Compound  Space group  Case  Functional  Remark  Result
monoclinic HfO2  P21/c  Si on Hf's site next to Ti on Hf's site, charge -1, spin 1/2, about C1 symmetry, nucleus: Ti with 7 O at 2.01 to 2.33 Å and 1 Si at 2.83 Å, part of the defect and with the most spin  PBEsol on HSE06 geometries  transition-metal guests' couplings missed their lab check; much of the isotropic part may be the PAW potential's error; the orbital term is left out, and may be large  ⁴⁷Ti isotropic hyperfine coupling constant 33.8 MHz
the reaction CH3CH* → CH2CH* + H* on Al-terminated NiAl(100)  -  -  r2SCAN+rVV10//rev-vdW-DF2  not checked against measurements  reaction energy for separately adsorbed reactants and products -0.21 eV
amorphous In-Ga-Zn-O (In:Ga:Zn = 3:1:1)  -  O atom (bonded to 2 In and 2 Ga; 2.89 Å from the defect) at interstitial H (charge -1; as H on metal; nearest metals In at 1.8 Å, In at 2.2 Å, In at 2.8 Å, Ga at 3.6 Å and In at 3.6 Å)  HSE06 on r2SCAN geometries  such values missed their lab check; a learned potential made the glass; the structure isn't a minimum in HSE06; usually not the lowest form at this charge; includes a lasting rearrangement of the glass  ¹⁷O NMR quadrupolar coupling parameter C_Q 1.80 MHz
bare GaN(10-10)  -  C atom (in C2H7Si; bonded to 3 H and Si; one of 2 alike) of reacted SiHMe3 (split into C2H7Si (on N) and CH3 (on Ga)), coverage 1.01 per nm²  PBEsol ΔSCF on r2SCAN+rVV10 geometries  its lab check passed, but had no case like this; other products may be lower  E_B(C 1s) (adsorbate-free surface E_vac = 0, calibrated to one experimental line) 289.33 eV
second transition state in the aqueous cleavage of the Si-N bond of Si(OSiH3)(NH2)2-NHSiH3 (a cluster model of silicon oxynitride) by F⁻ with NH4⁺  -  3 further explicit waters, etchant at 1 mol/L, its parts already together, associative path; at this point: H transfer  B3LYP-D4/C-PCM  -  Si–N distance to the leaving group 1.828 Å; unsigned wavenumber of the imaginary mode 1087 cm-1
C  Fd-3m  Cd at a substitutional site, charge -1, spin 1/2, about C3v symmetry, nucleus: C with 4 C at 1.52 to 1.54 Å, 3.67 Å from the atom with the most spin, mean of 3 alike  DD-PBE0 on HSE06 geometries  -  isotropic ¹³C hyperfine coupling constant 6.49 MHz; anisotropic ¹³C HFC A_aniso (A∥ = A_iso + 2A_aniso) 1.28 MHz; Voronoi atomic spin population ρ 0.008 electrons
the gas-phase dissociative ionization e⁻ + In(NH2)(NHtBu)2 → In(NH2)(NHtBu) + NHtBu⁺ (rearranged) + 2 e⁻  -  -  ωB97M-V//ωB97X-D3(BJ)  not checked against measurements  thermochemical threshold at 0 K 7.78 eV
thermal ALD of Rh on Rh(211) from Rh(EtCp)(chd), then N2H4  -  doses: 10 Pa for 2 s then 100 Pa for 10 s, with 5 s purges, chd: 1,3-cyclohexadiene  a mean-field microkinetic model on r2SCAN+rVV10//rev-vdW-DF2 (worse than guessing on published processes)  this model missed its lab check; every site acts as a step edge in the model; the precursor already loosens a ligand as it lands; the model has no sink for the precursor's carbon, so any that stays limits growth; no sign that the precursor is stable; the slab's lower magnetic state isn't used  atomic layer deposition window, upper temperature (scanned 50–400 °C) 400 °C
Ir1 Si1  Pnma  interstitial S (S(i)) diffusion, on the way S takes a site of Si and pushes that atom out, at the highest saddle for diffusion within the (100) plane, S next to 3 Si and 2 Ir, host Si displaced off the lattice sites  r2SCAN  -  shortest S-Si interatomic distance 2.15 Å; shortest S-Ir interatomic distance 2.23 Å; S offset from the closest perfect-lattice Si position (a vacancy) 0.85 Å
amorphous In-Ga-Zn-O (In:Ga:Zn = 1:3:2)  -  O atom (of a hydroxyl; neighbours Ga at 1.88 Å (which has 5 O), Zn at 1.96 Å (4 O); H at 1.002 Å; 1.0 Å from the defect) at interstitial H (charge +1; as a hydroxyl; nearest metals Zn at 2.3 Å, Ga at 2.3 Å, Zn at 2.8 Å, Ga at 2.9 Å and Ga at 3.0 Å)  r2SCAN  such values missed their lab check; a learned potential made the glass; includes a lasting rearrangement of the glass; the sign means little, as η is near 1  ¹⁷O NMR quadrupolar coupling parameter C_Q 5.36 MHz; quadrupole asymmetry parameter η 0.79
bare InP(110)  -  N atom (in C6H18N3Ti; bonded to 2 C and Ti; one of 2 alike) of the adsorbed product of the step Ti(NMe2)4 → Ti(NMe2)3* + NMe2*, coverage 0.68 per nm²  r2SCAN on r2SCAN+rVV10 geometries  the product may have lower forms  Bader charge on N in the ground state -1.22 e; final-state Bader charge of N, including the core-hole charge -1.17 e; increase in the adsorbate's Bader electron population with the core hole (an overestimate of the charge transfer) 0.31
In-Ga-O in the amorphous phase (In:Ga at. ratio 1:5)  -  O atom (bonded to 1 In and 2 Ga; 3.83 Å from the defect) at an O vacancy holding two H (charge 0; as two H on metals; the missing O was bonded to 3 Ga; nearest metals Ga at 2.0 Å, Ga at 2.1 Å, Ga at 2.5 Å, Ga at 3.4 Å and In at 3.5 Å)  r2SCAN  not checked against measurements; a learned potential made the glass; with the core hole its sign may differ  O 1s binding energy shift in the initial-state approximation, relative to the O mean in the pristine film -0.32 eV; initial-state oxygen 1s core-electron binding energy minus that of the same atom without the defect -0.11 eV